Calculated properties

With scalar-relativistic r2SCAN, we obtain for the Zr–Te pair (neutral atoms, isolated) (lowest-energy state found, separate α and β spatial orbitals) a S² expectation value at an internuclear distance of 0.35 Å of 2.02, a S² expectation value at an internuclear distance of 0.4 Å of 0.00, a S² expectation value at an internuclear distance of 0.45 Å of 0.00, a S² expectation value at an internuclear distance of 0.5 Å of 12.03, a S² expectation value at an internuclear distance of 0.6 Å of 0.00 and a S² expectation value at an internuclear distance of 0.7 Å of 0.00.
Calculations on Al(CH3)3Cl* + RuCl(CO)3* → Ru(CH3)Cl(CO)3* + Al(CH3)2Cl* on RuAl(100) (Al termination) with rev-vdW-DF2 yield a dTS(Al-C), breaking bond of 3.26 angstrom, a length of the forming C-Ru bond in the transition state of 2.42 angstrom, an abs(ν_imag) at the TS, rigid slab of 373 1/cm, a net charge on the adsorbate at the saddle point (Bader partitioning) of -2.20 e and a zero-point energy correction to the forward activation energy of 0.01 eV.
Calculations on the adsorbed product of the step HfCl3* → HfCl2* + Cl* (earlier: HfCl4 dissociates at its bond to Cl) on clean anatase TiO2(101) (surface coverage 0.86 nm⁻²) with r2SCAN on r2SCAN+rVV10 geometries (remark: the product may have lower forms) yield a change in vacuum level on adsorption (after minus before) of 0.97 eV.
With transition-state theory on HSE06-D3(BJ)//r2SCAN+rVV10, we obtain for tris(acetylacetonato)ruthenium adsorbed on β-Si3N4(0001) surface with OH and NH densities of 6.0 and 6.0 nm⁻², respectively (A = 1.50 nm², P = 10 Pa) (remark: not checked against measurements; a lower, reacted state exists; the slab has a lower form) a log10 of the equilibrium site occupancy (fraction of sites) by the intact molecule at 250 °C, neglecting reactions of -6.8.
With rev-vdW-DF2, we obtain for TiHF3 adsorbate on Al-terminated γ-TiAl (110) (remark: this method missed its lab check) an E_form (ref. Ti(s), HF(g), H2(g)) of -6.53 eV.
With rev-vdW-DF2, we obtain for B–C bond cleavage (BC* → B* + C*) on the (111) face of Ir a dTS(B-C), breaking bond of 2.16 angstrom, an abs(ν_imag) at the TS, rigid slab of 334 1/cm, a net charge on the adsorbate at the saddle point (Bader partitioning) of 0.03 e and a zero-point energy correction to the forward activation energy of -0.03 eV.
Calculations on P42/nmc-phase Hf0.5Zr0.5O2 with 3.12% Si cation substitution and uncompensated vacancies on 3.12% of the O sites (zero stress, one Zr16Hf15SiO62 special quasirandom structure (SQS)) with r2SCAN+rVV10 (remark: not checked against measurements) yield a mean electronic dielectric constant of 5.32.
With ωB97M-V//r2SCAN+rVV10, we obtain for AlMeCl2 adsorbed on amorphous Al2O3 with 7.2 OH per nm² (molecular adsorption, coverage 0.90 nm⁻²) (remark: not checked against measurements; one small patch, and a learned potential made the glass; counts from the monomer, though the vapour can be largely dimers; the surface is metastable, as it has a lower form) an adsorption energy (negative if bound) of -2.45 eV.
Calculations on tricarbonyl(trimethylenemethane)ruthenium adsorbed on a full inhibitor layer of (3-aminopropyl)triethoxysilane (bound by APTES + H* → SiC7H18NO2* + C2H6O; 1.4 per nm²), less one molecule per cell, on amorphous SiO2 with 4.1×10¹⁴ OH/cm² (A = 1.45 nm², P = 10 Pa) with transition-state theory on r2SCAN+rVV10 (remark: not checked against measurements; one patch of a glass that a learned potential made; the slab has a lower form; with estimated vibrations) yield a log10 of the equilibrium site occupancy (fraction of sites) by the intact molecule at 250 °C, neglecting reactions of -6.9.
With PBEsol, we obtain for a single Mo adatom on Si(100)-(2×1), with one H on each dimer atom (remark: the same calculation in r2SCAN+rVV10 missed its lab check on barriers; the adatom is metastable, as it's lower once it enters or rearranges the surface; it may sink or react before it hops; it lies within the top layers, so is no ordinary adatom; assumes that the spin changes freely along the path) an adatom migration barrier for hopping in the most favourable direction of 1.470 eV.
With scalar-relativistic r2SCAN, we obtain for an isolated pair of neutral Sc and Bi atoms (lowest electronic state found, spin-unrestricted) a S² expectation value at an internuclear distance of 0.7 Å of 2.02, a S² expectation value at an internuclear distance of 0.8 Å of 2.01, a S² expectation value at an internuclear distance of 0.9 Å of 2.00, a S² expectation value at an internuclear distance of 1 Å of 2.00, a S² expectation value at an internuclear distance of 1.1 Å of 2.01 and a S² expectation value at an internuclear distance of 1.2 Å of 2.01.
Calculations on gaseous LuMe2 (name: dimethyllutetium) with ωB97M-V without VV10//ωB97X-D3(BJ) yield a molecular dipole moment of 1.72 D.
Calculations on the reaction [C5H7O2]* + Ru(EtCp)2 → EtCp* + [C5H7O2]Ru(EtCp)* (Ru(EtCp)2 = bis(ethylcyclopentadienyl)ruthenium) at a full inhibitor layer of acetylacetone (enol) (bound by Hacac + OH* → C5H7O2* + H2O; 3.3 per nm²) on amorphous HfO2 with 6.7×10¹⁴ OH/cm² (A = 1.19 nm², P = 10 Pa) with transition-state theory on rev-vdW-DF2//r2SCAN+rVV10 (remark: not checked against measurements; crowded by its periodic images; from a constrained structure, not a true saddle; one patch of a glass that a learned potential made; the final products' energy is unknown; with estimated vibrations) yield a log10(net TOF / s⁻¹) at 150 °C, without competing reactions of -47.7, a log10(net TOF / s⁻¹) at 250 °C, without competing reactions of -39.0 and a log10(net TOF / s⁻¹) at 350 °C, without competing reactions of -33.0.
With LC-ωPBE-D3(BJ)/SMD//B3LYP-D4, we obtain for the acid-hydrolytic rupture of the Si–N linkage of Si(NH2)F2-NH2 (a molecular model of silicon nitride) by H3O⁺ in aqueous media (3 added explicit waters, c(etchant) = 1 mol/L, along the associative path) (remark: this method missed its lab check; another path, with a much lower barrier, may be taken instead; ωB97M-V's Si-N barriers are far below those from measured etch rates) a largest free energy barrier at 25 °C measured from the reactants or any preceding minimum of 64.7 kJ/mol and a base-10 logarithm of the per-bond Eyring rate in s⁻¹ at 25 °C and an etchant concentration of 1 mol L⁻¹ of 1.5.
Calculations on TiN(100) slab, initially bare, with Br surface coverage of 11.2 atoms per square nanometre (periodic surface cell, 0.71 nm² in area) with r2SCAN+rVV10 (remark: a rebuilt layer, which a real surface needn't reach) yield a work function Φ of 5.82 eV and a change in work function from the unmodified surface of 3.02 eV.
Calculations on the gas-phase reaction SnEt3 → SnEt2 + Et with a collision-limit estimate on PBE0-D3(BJ) (remark: not checked against measurements) yield a log10 of an upper bound on the high-pressure rate constant in s⁻¹ at 200 °C of 2.6, a log10 of an upper bound on the high-pressure rate constant in s⁻¹ at 300 °C of 5.5 and a log10 of an upper bound on the high-pressure rate constant in s⁻¹ at 400 °C of 7.6.